Computed values

| Crystal | Space group | Theory | Remark | Mixing energy relative to NaLi3Be2S4 and NaLi3Be2Te4 in the Cm structure [meV/atom] |
|---|---|---|---|---|
| Be2Li3NaTeS3 | Cm | r2SCAN | doubtful: the cell and its end members may not have kept one structure | 17.29 |
| Be2Li3NaTe3S | Cm | PBEsol | doubtful: the cell and its end members may not have kept one structure | 10.65 |